Simulation summary

compound  case  theory  remark  energy gain per atom on clustering of isolated adatoms (positive if clustering is favourable) [eV]  E_(N−1) + E<sub>1</sub> − E<sub>N</sub> (adsorbed clusters and isolated adatom) [eV]  formation energy per atom relative to the bulk metal [eV]  E<sub>b</sub>/n relative to isolated gas-phase atoms (positive = bound) [eV]
Mg_2 on Si(111):CH<sub>3</sub>, one CH<sub>3</sub> per outermost Si atom  lowest form found, unreacted with the surface  r2SCAN+rVV10  this method missed its lab check  0.08  0.15  1.63  0.19